Q: What does LDA on r2SCAN+rVV10 geometries give for a shorted capacitor of polar (Pca21) Hf0.5Zr0.5O2 (001) between RuAl(110) electrodes (8 cation planes thick, ordered alloy, CsCl-type RuAl strained to fit the film, abrupt single-domain model, polarization counted from cubic fluorite, with 1/2 F added for each outermost cation at its top interface, polarized away from the top interface) (remark: not checked against measurements; includes any change in the interface's reconstruction)?
A: The energy change from the stoichiometric interface (relative to F2 at 0 K, uncorrected) is -3.74 eV per F added.

Task: estimate the LDA on r2SCAN+rVV10 geometries result for a shorted capacitor of wurtzite Al0.67Sc0.33N (0001) between Ti-ended TiN(111) electrodes (8 cation planes thick, ordered alloy with zigzag chains of the rarer cation, rock-salt TiN strained to fit the film, single domain, with 1/3 F added for each outermost cation at its top interface, polarized away from the top interface) (remark: not checked against measurements; the electrode is strained by up to 5.6%; an interface reacted; includes any change in the interface's reconstruction).
Answer: energy change from the stoichiometric interface (relative to F2 at 0 K, uncorrected) -3.80 eV per F added

Q: What does r2SCAN+rVV10 give for the Pt(111)/w-Al0.67Sc0.33N(0001)/Pt(111) capacitor in short circuit (8 cation planes thick, ordered alloy with zigzag chains of the rarer cation, fcc Pt strained to fit the film, single domain, with 1/3 F added for each outermost cation at its top interface, polarized away from the top interface) (remark: not checked against measurements; an interface reacted; includes any change in the interface's reconstruction)?
A: The energy change from the stoichiometric interface (relative to F2 at 0 K, uncorrected) is -2.45 eV per F added.